Calculated properties

When an extra W atom in hydrogenated amorphous silicon, with 10% H (charge +2, mean over cells' lowest sites) is calculated with DFT-r2SCAN (remark: this method missed its lab check; a learned potential made the glass; charge or spin leaves the guest in some cells; an electronic state is unsure), the separation of the tungsten atom from its closest neighbor is 2.21 Å. When W dissolved interstitially in a-SiCN:H with 21% H (charge 0, mean over cells' lowest sites) is calculated with DFT-r2SCAN (remark: this method missed its lab check; the glass is a bond-switching model; the guest binds to a flaw of the glass in some cells), the separation of the tungsten atom from its closest neighbor is 1.82 Å.